Calculations on B_i at the (111) twin boundary in NiSi (MnP structure) (solute coverage of 0.88 nm⁻²) with DFT-r2SCAN yield a min. B-Ni interatomic distance, d_min of 2.00 Å, a min. B-Si interatomic distance, d_min of 2.11 Å and a change in grain boundary normal expansion with respect to the clean boundary of 0.05 Å.